HSE06 gives P on Si's site in HfSiO4 [I41/amd] (charge -2, spin 1/2, about C1 symmetry, nucleus: Hf with 8 O at 2.03 to 2.29 Å, 3.47 Å from the atom with the most spin) (remark: this charge is never the stable one) a Voronoi spin population of the atom of 0.004 electrons and an integrated d spin density inside the atomic PAW sphere of 0.005 electrons.
r2SCAN ΔSCF on r2SCAN+rVV10 geometries predicts that a surface Hf atom (bonded to 5 O and N, and to Cl of the adsorbate; 1.2 Å below the adsorbate-free surface's top heavy atom) beside reacted SiMe3Cl (split into C3H9Si (on N) and Cl (on Hf)) on aminated monoclinic HfO2(001) slab with 3.8 NH2 and 3.8 OH per nm², both in bridge sites (coverage 0.95 per nm²) (remark: its lab check passed, but had no case like this; the surface is metastable, as it has a lower form; other products may be lower; less sure for a transition metal in a compound) has a ΔE_B(Hf 4f7/2) relative to the substrate line of -0.23 eV, a Hf 4f7/2 BE shift from the substrate line (initial-state part only) of -0.34 eV and a final-state contribution to the Hf 4f7/2 core-level shift relative to the substrate peak of 0.11 eV.
r2SCAN+rVV10 predicts that the reaction Al(hfac)2* + F* → AlF(hfac)2(g) at the added Al atom (originally bonded to 5 F) on alpha-AlF3 (01-12) slab with one surplus AlF3 formula unit on the surface (1.92 nm² cell) (remark: not checked against measurements; crowded by its periodic images) has an E_des of the etch product of 4.01 eV.
rev-vdW-DF2 predicts that an ordered monolayer of the thiol C11H24S (R-SH → RS* + H*, R = undecyl, H* on a surface anion) on bare Cu2O(111) (remark: this kind of calculation missed its lab check; a non-stoichiometric surface may be more stable; at one density or more, the molecules pull a cation off the surface, and may etch it; at one density or more, includes a rearrangement of the surface) has a surface density that minimises the energy per molecule, of the two values 3.23 and 4.84 of 3.23 molecules/nm².
r2SCAN predicts that an O atom (bonded to 3 In and 1 Ga; 3.51 Å from the defect) at interstitial H (charge +1; as a hydroxyl; nearest metals Ga at 2.5 Å, Ga at 2.6 Å, In at 2.7 Å, In at 2.8 Å and In at 2.9 Å) in amorphous In-Ga mixed oxide with a molar In-to-Ga ratio of 2:1 (remark: such values missed their lab check; a learned potential made the glass) has a ¹⁷O quadrupolar coupling constant C_Q of -3.28 MHz and an EFG asymmetry parameter η of 0.70.
r2SCAN+rVV10 with HSE06 band edges predicts that the point defect Fe_i in tungstenite (WS2) [P63/mmc] (remark: a lower state may be missing; such peaks were too low in GaN) has an emission peak energy for radiative hole capture in charge state 0 of 0.72 eV.
PBEsol predicts that wz-GaN with a cation-site La concentration of 33.3% ((0001) film at +3% biaxial strain, one quasi-random Ga32La16N48 cell) (remark: not checked against measurements) has an a-axis lattice constant of 3.534 Å and a lattice constant c of 5.343 Å.
HSE06 ΔSCF on r2SCAN geometries predicts that the point defect F_i in cubic CaF2 [Fm-3m] (charge -1, atom: F with 8 F at 2.50 to 2.51 Å and 6 Ca at 2.59 Å, part of the defect) (remark: such values missed their lab check, which had only other elements) has a F 1s binding energy shift with respect to the pristine bulk of -2.29 eV.
r2SCAN + Boltzmann transport with a constant mean free path predicts that fcc NiH (r2SCAN structure) (remark: not checked against measurements) has a transverse ordinary magnetoresistance Δρ/ρ_0 (three-axis mean, B × mean free path = 100 T·nm) of 0.052 %, a transverse ordinary magnetoresistance Δρ/ρ_0 (three-axis mean, B × mean free path = 1000 T·nm) of 3.3 %, a longitudinal Lorentz-force magnetoresistance Δρ/ρ_0 (three-axis mean, B × mean free path = 100 T nm) of 0.085 % and a longitudinal Lorentz-force magnetoresistance Δρ/ρ_0 (three-axis mean, B × mean free path = 1000 T nm) of 7.5 %.
PBEsol ΔSCF on r2SCAN+rVV10 geometries gives a C atom (bonded to 3 H and Al; one of 2 alike) of intact adsorbed AlMe2Cl on hydroxylated MgO(111) surface with 13.1 bridging OH groups per nm² (coverage 1.09 per nm²) (remark: not checked against measurements) a C 1s CLS (reference: C bonded to 3 H and Al in AlMe2Cl gas) of -3.35 eV.
ωB97M-V/SMD//B3LYP-D4 predicts that the aqueous cleavage of the B-N bond of B(OH)2-NHBH2 (a cluster model of boron nitride) by HF with H3O⁺ (3 further explicit waters, etchant at 1 mol/L, its parts already together, associative path) (remark: this method missed its lab check) has a relative electronic energy of intermediate 3 (adduct, separated reactants as zero) of -27.5 kJ/mol, an electronic energy of the fourth transition state relative to the separated reactants (B-N breaks and H transfer) of -19.6 kJ/mol and a relative electronic energy of the product complex (separated reactants set to zero) of -67.2 kJ/mol.
rev-vdW-DF2//r2SCAN+rVV10 predicts that N2 adsorbed on H-terminated Si(111), with one H on each top Si atom (coverage 0.87 per nm², intact) (remark: not checked against measurements) has an E_ads (negative for stable adsorption) of -0.07 eV.